Crystal; System; Functional; Remark; Result
reaction Hf(NH2)Cp2Cl* → Hf(NH2)Cp2* + Cl* on Hf/N-terminated HfN(100); -; harmonic transition-state theory on optB88-vdW//rev-vdW-DF2; the same calculation in rev-vdW-DF2 missed its lab check on barriers; "log10 of the forward rate coefficient in s⁻¹ at 200 °C 10.0; log10 of the forward rate coefficient in s⁻¹ at 300 °C 10.5; log10 of the forward rate coefficient in s⁻¹ at 400 °C 10.8"
amorphous oxide of In and Zn in the atomic ratio 1:5; "O atom (bonded to 4 Zn; 3.85 Å from the defect) at an O vacancy holding two H (charge +2; as one H on metal and a hydroxyl; the missing O was bonded to 2 In and 2 Zn; nearest metals Zn at 1.8 Å, In at 2.4 Å, In at 2.4 Å, Zn at 2.8 Å and Zn at 3.6 Å)"; LAK on r2SCAN geometries; "such values missed their lab check; a learned potential made the glass"; ¹⁷O NMR quadrupolar coupling parameter C_Q 5.00 MHz
hydroxylated m-HfO2(-111) with terminal and bridging OH coverages of 2.3 and 2.3 nm⁻²; "C atom (in COS; bonded to O and S, and to O of the surface) of reacted COS (turned into CHO2S (with OH from the slab, on Hf)), surface concentration Γ = 0.76 nm⁻²"; r2SCAN ΔSCF on r2SCAN+rVV10 geometries; "its lab check passed, but had no case like this; other products may be lower; less sure, as electrons probably drifted into a level that the hole pulls down"; C 1s core-level binding energy (CLBE, from the surface's pre-adsorption vacuum level, aligned to one measured peak) 294.20 eV
amorphous multicomponent oxide with In, Ga and Zn cations in a mole ratio of 2:1:3; "In atom (with a share of the trapped electrons; neighbours O at 2.16, 2.17, 2.25, 2.26 and 2.61 Å; nearest metal Zn at 2.62 Å; 2.06 Å from the defect) at an O vacancy (charge 0; the missing O was bonded to 2 In and 1 Zn; nearest metals Zn at 1.3 Å, In at 2.1 Å, In at 2.2 Å, Ga at 2.9 Å and Ga at 3.0 Å)"; r2SCAN; "not checked against measurements; a learned potential made the glass; with the core hole its sign may differ"; "In 1s XPS binding energy shift (initial-state approximation) referenced to the mean of all In sites in the defect-free film -0.01 eV; initial-state contribution to the In 1s binding energy shift, referenced to the same atom with no defect present 0.21 eV"
MoOBr* → MoBr* + O* step on Mo3Si(110) with Si termination and 8.9 O per nm² preadsorbed; supercell area of 1.35 nm²; optB88-vdW//rev-vdW-DF2; "this method puts whole depositions too far uphill; the surface itself rearranges; the layer rearranges into a lower form than its reference; the layer has a lower arrangement that the search missed"; reaction energy for separately adsorbed reactants and products -0.26 eV
Si2H6 adsorbate on the NiSi(111) slab with mixed Ni–Si termination and a pre-existing Cl adlayer of 6.9 atoms/nm²; supercell area of 1.16 nm²; RPBE//rev-vdW-DF2; the same calculation in rev-vdW-DF2 missed its lab check on clean surfaces; adsorption energy, with more negative values meaning stronger binding 0.57 eV
reaction HCOOH* → CHOH* + O* on Ru(0001) precovered with 1.3 COD per nm²; 1.59 nm² cell, cod: 1,5-cyclooctadiene; harmonic transition-state theory on r2SCAN+rVV10//rev-vdW-DF2; the same calculation in rev-vdW-DF2 missed its lab check on clean surfaces' barriers; "log10 of the forward rate coefficient in s⁻¹ at 200 °C 5.5; log10 of the forward rate coefficient in s⁻¹ at 300 °C 6.6; log10 of the forward rate coefficient in s⁻¹ at 400 °C 7.4"
F-terminated β-Ga2O3(010) (11.6 F/nm²); ligand transfer F* + SiCl2(CH3)2 → Cl* + SiFCl(CH3)2, which hands Cl to a top Ga atom (originally bonded to 3 F and 2 O), 1.37 nm² supercell; r2SCAN+rVV10; "not checked against measurements; the ligand ends on another atom; the surface is metastable, as it has a lower form"; "energy change of reaction, separated reactants to products after desorption -0.80 eV; energy change on desorption of the gaseous product 0.42 eV"
Ni(iPr-amd)2 adsorbed on Al/Ni-terminated NiAl(110) precovered with 8.5 H per nm²; 1.64 nm² cell, iPr-amd: N,N'-diisopropylacetamidinate; rev-vdW-DF2; -; "shortest Ni–Al bond length between adsorbate and surface 2.60 Å; shortest bond from adsorbate Ni to surface Ni 2.65 Å"
gas-phase oxidative addition Rh(hfac)(CO)2 + SiH2Cl2 → Rh(SiH2Cl)(hfac)Cl(CO)2; hfac: hexafluoroacetylacetonate; r2SCAN-D4//ωB97X-D3(BJ); the same calculation in ωB97M-V missed its lab check on activation energies; enthalpy of activation at 298 K (singlet pathway, from separated reactants) 77.6 kJ/mol
in-plane migration of the N interstitial along the Σ3 (111)[1-10] symmetric tilt boundary of CsCl-structure IrAl; -; r2SCAN; not checked against measurements; migration barrier in the easiest direction minus the bulk's, plus the segregation energy -2.04 eV
Ge(100)-(2×1):F with one F per dimer atom; etch step F2(g) → F (on a further Ge and a further Ge) + F (on the site's neighbour Ge), with the surface's Ge-Ge parted (the first reaction of F2 near the Ge-Ge back bond of (*Ge)2(*GeF)GeF), cell area 1.28 nm²; RPBE//r2SCAN+rVV10; not checked against measurements; "adsorption energy E_ads before reaction (negative = exothermic) 0.18 eV; product energy relative to the separated reactants -4.05 eV"
M-phase (P21/c) ZrO2 (-111) film with 6 layers of metal ions and vacuum on both sides; 2 H2O per side, doping 1 Sr_Zr and 1 V_O per 44 Å² cell, dopants far from both faces in the middle layers; r2SCAN+rVV10; not checked against measurements; "average change in bond vectors upon doping, cation layer 1 counted inward from the surface, mean over both sides 0.05 Å; average change in bond vectors upon doping, cation layer 2 counted inward from the surface, mean over both sides 0.09 Å; average change in bond vectors upon doping, cation layer 3 counted inward from the surface, mean over both sides 0.35 Å"
the gas-phase protolysis SiCl(CH3)3 + CH3C(O)OH → SiCl(CH3)2(OC(CH3)(O)) + CH4; -; PBE0-D3(BJ)//ωB97X-D3(BJ); -; enthalpy change of the reaction at 298 K -91.6 kJ/mol
HF/H3PO4-induced Si–N scission in Si(CH3)2(NH2)-NHSiH3 (a cluster mimicking SiCN) in aqueous medium; 3 more waters included explicitly, 1 mol dm⁻³ etchant with its components already associated, proceeds associatively; PBE0-D3(BJ)/SMD//B3LYP-D4; "this method missed its lab check; the vibrations don't confirm a saddle"; ΔG(separated reactants → Si-N cleavage TS3) at 25 °C -25.4 kJ/mol
layered hexagonal (held flat) AlN with Ga on 12.5% of the cation sites and Lu on 12.5% of the cation sites; stress-free, one quasi-random Al36Ga6Lu6N48 cell; LDA; not checked against measurements; "lattice parameter a 3.357 Å; lattice constant c 4.247 Å"